First-principles data

At the r²SCAN level, a neutral Co-on-Mo antisite in Mo2CoNi (P4/mmm) (32-atom cell) shows a near-Fermi-level density of states (DOS, window half-width ≈ 0.4 eV) of 0.754 states/eV per atom, a spin polarization near the Fermi level of 13.40 %, a total spin magnetic moment of the cell of 9.078 μ_B and a largest single-site spin moment (m<sub>max</sub>) of 1.739 μ_B.
According to HSE, MgCdCu<sub>3</sub>Ga (No. 186) (remark: doubtful: it includes the strain energy of another functional's geometry) has an enthalpy of formation of -0.2 eV/atom.
At the HSE level, Ba<sub>2</sub>CaS<sub>3</sub> (1 0 0) (No. 71) (8.6 Å film) shows an average nearest-neighbor distance of 2.853 Å, a distance between the top and bottom atomic planes of the slab of 6.556 Å and a minimum nearest-neighbour distance of 2.670 Å.
According to r²SCAN, a neutral Si monovacancy in CeNi<sub>2</sub>Si<sub>2</sub> (No. 139) (25-atom cell, from the pure elements) has a defect formation enthalpy ΔH<sub>f</sub> of 3.1 eV.